DFT results

Mo (#229), Ag solute substituting for Mo at the 71° mixed dislocation with Burgers vector 1/2⟨111⟩, b = 1/2⟨111⟩, line direction ⟨111⟩, slip plane (110), defect spacing of 8.1 Å along the line | PBEsol (remark: the same calculation in r2SCAN missed its lab check in other metals) | E_b to the dislocation, positive if attractive: 0.86 eV
aqueous conversion of [Ce(C6H5O7)(H2O)6] (capped square antiprismatic, doublet, ligand bound by 1 alcohol OH and 2 carboxyl O, protonated at coordinated alcohol O) to [Ce(C6H5O7)(H2O)5] (dodecahedral, doublet, ligand bound by 3 carboxyl O, protonated at alcohol O), balanced by liquid water; ligand, in any protonation state: citrate | PBE0-D3(BJ)/SMD//B3LYP-D4 with no outer waters (remark: not checked against measurements) | ΔG⦵ at 25 °C: -1.3 kJ mol⁻¹
elementary step MoONCl3* + H* → MoONCl2* + HCl* on β-Mo2N(001) with mixed Mo/N termination | r²SCAN+rVV10//rev-vdW-DF2 (remark: the same calculation in rev-vdW-DF2 missed its lab check; the saddle is mainly another motion than the bond's breaking) | activation energy E_a (reference: reactants adsorbed separately): 2.30 eV
rutile TiO2 (P42/mnm), vacancy of O, charge +1, spin 1/2, about Cs symmetry, nucleus: Ti with 5 O at 1.75 to 1.98 Å, 2.84 Å from the atom with the most spin | r²SCAN on HSE06 geometries (remark: not checked against measurements; the defect's images may have set the spin's place; its structure isn't quite that of the measured centre) | ⁴⁷Ti quadrupolar coupling constant: 49.5 MHz
BBB adsorbed on the Ir(111) surface | optB88-vdW//rev-vdW-DF2 (remark: the same calculation in rev-vdW-DF2 missed its lab check) | formation energy referenced to gas-phase BH3 and H2: -3.63 eV
bare (100) face of TiN, reaction RuCp2 → Ru(C5H5)* + C5H5* (RuCp2 = bis(cyclopentadienyl)ruthenium), 10 Pa gas pressure, 1.16 nm² cell | transition-state theory on r²SCAN+rVV10 (remark: this method missed its lab check on sticking probabilities; a structure isn't fully relaxed; with estimated vibrations) | log₁₀ of the net reaction rate per surface site (s⁻¹) at 150 °C, side reactions ignored: -16.9 | log₁₀ of the net reaction rate per surface site (s⁻¹) at 250 °C, side reactions ignored: -13.6 | log₁₀ of the net reaction rate per surface site (s⁻¹) at 350 °C, side reactions ignored: -11.3 | log₁₀ of the net reaction rate per surface site (s⁻¹) at 450 °C, side reactions ignored: -9.7
Si-O hydrolysis of Si(NH2)2(OH)-OSiH3 (SiON cluster model) by H2O(l), 3 additional explicit water molecules, pure water, associative pathway, not the lowest one found | r²SCAN-D4/SMD//B3LYP-D4 (remark: this method missed its lab check) | ΔG‡ at 25 °C (maximum rise in G from the reactants or any prior minimum): 67.6 kJ mol⁻¹
superlattice of alternating rutile TiO2 and GeO2 layers in the (001) orientation, 1 and 3 cation planes in turn, stress-free, space group Cmmm | r²SCAN+rVV10 (remark: not checked against measurements) | normalized projection of the VBM onto O atoms: 1 | relative contribution of Ti orbitals to the CB edge: 0.79 | relative contribution of Ge orbitals to the CB edge: 0.16 | relative contribution of O orbitals to the CB edge: 0.05